PBEsol+SOC predicts that Pt5InAs (P4/mmm, tetragonal) has a plasma energy ħω_p along a of 2.6 eV and a c-axis plasma frequency of 3.2 eV.
HSE06+SOC predicts that electron transport in double perovskite Ba2LuNbO6 has a peak relaxation-time-normalized power factor at 300 K of 33 ×10¹⁰ W/(m K² s), a peak relaxation-time-normalized power factor at 600 K of 71 ×10¹⁰ W/(m K² s) and a peak relaxation-time-normalized power factor at 900 K of 100 ×10¹⁰ W/(m K² s).
DFT-r2SCAN gives barium hexatitanate (BaTi6O13) (P-1, triclinic) a highest LO frequency of the IR-active modes of 864 cm⁻¹.
DFT-r2SCAN predicts that chalcopyrite zinc tin diarsenide (I-42d, tetragonal) has a Fröhlich α for holes of 0.12 and a Frohlich parameter (electron) of 0.035.
r2SCAN+U predicts that NiMn4O8 (C2/m, monoclinic) (absolute temperature 300 K) has a phonon thermal conductivity of 15 W m-1 K-1, a monoisotopic lattice thermal conductivity of 15 W m-1 K-1, a polycrystalline lattice thermal conductivity (100 nm grain size) of 9.1 W m-1 K-1, a phononic thermal diffusivity of 5.4 mm²/s, a volumetric heat capacity at constant volume of 2.67 MJ/(m³ K) and a heat-capacity-weighted mean anharmonic linewidth relative to frequency (%) of 1.1.
r2SCAN+U and HSE06 gives GeMoO4 (I41md) (remark: signs depend on the cell's orientation) a piezo coefficient d15 of 2.5 pC/N, a piezo coefficient d31 of 0.3 pC/N and a piezo coefficient d33 of -0.6 pC/N.
DFT-r2SCAN gives vanadium aluminium carbide MAX phase (P63/mmc, hexagonal) an rms displacement of V along c at 298 K of 0.052 Å, a root mean square atomic displacement (V, ⊥ c, 298 K) of 0.053 Å, an rms displacement of Al along c at 298 K of 0.061 Å, a root mean square atomic displacement (Al, ⊥ c, 298 K) of 0.075 Å, an rms displacement of C along c at 298 K of 0.063 Å and a root mean square atomic displacement (C, ⊥ c, 298 K) of 0.057 Å.
r2SCAN+SOC gives mobile holes (h⁺) in HoWO4Cl (C2/m, monoclinic) a peak relaxation-time-normalized power factor at 300 K of 26 ×10¹⁰ W/(m K² s), a peak relaxation-time-normalized power factor at 600 K of 35 ×10¹⁰ W/(m K² s) and a peak relaxation-time-normalized power factor at 900 K of 39 ×10¹⁰ W/(m K² s).
DFT-r2SCAN predicts that O 1s in wolframite-type scandium orthotantalate (reference: IrO2, in space group 136) has an E_B measured from E_VBM of 527.75 eV, a core-level shift (CLS) of -2.25 eV, an initial-state component of the XPS chemical shift of -3.79 eV and a screening correction to the initial-state core-level shift of 1.54 eV.
r2SCAN+SOC gives mobile holes (h⁺) in praseodymium monobismuthide (PrBi) (Fm-3m, cubic) (remark: The undoped crystal's own electrons and holes change the coefficient by 10 μV/K or more up to 10²⁰ per cm³ at 300 K, up to 10²¹ at 600 K and up to 10²¹ at 900 K, and the second set's often at heavier doping and lower temperature too. Those values, of which some even have their sign reversed, hang on the overlap, and on giving electrons and holes the same relaxation time. r2SCAN can close a real gap. In the DFT code and without spin-orbit coupling, HSE06 gives these bands no gap) a peak relaxation-time-normalized power factor at 300 K of 1.8 ×10¹⁰ W/(m K² s), a peak relaxation-time-normalized power factor at 600 K of 4.0 ×10¹⁰ W/(m K² s) and a peak relaxation-time-normalized power factor at 900 K of 5.7 ×10¹⁰ W/(m K² s).
r2SCAN+U gives Ca3CoRhO6 (P-1, triclinic) a dω_max/dP of 4.7 cm-1/GPa, a mode Grüneisen parameter of the highest-frequency phonon of 0.89, a lowest Grüneisen parameter among modes from 50 cm-1 upward of 0.23 and a bulk modulus B of 126 GPa.
r2SCAN and r2SCAN+rVV10 gives MgHgSn2P4 (I-4, tetragonal) a refractive index for light polarized perpendicular to the c axis of 3.237 and an index of refraction for c-polarized light of 3.239.